First-principles data

Calculations on Cu_Si close to the SiO<sub>2</sub>–Si(001) interface (located in Si, interface 1 at a distance of 3.6 Å) with r2SCAN meta-GGA (remark: one site in one model; shallow levels aren't counted) yield an equilibrium charge state at E<sub>F</sub> = E<sub>VBM</sub> of Si of 0.00 e and a thermodynamically stable charge state for E<sub>F</sub> at the Si CBM of -1 e.